perturbation theory for the dielectric response (r2SCAN) predicts that K2ZnGe2O6 in C2221 has a high-frequency relative permittivity used in polaron modelling of 2.83.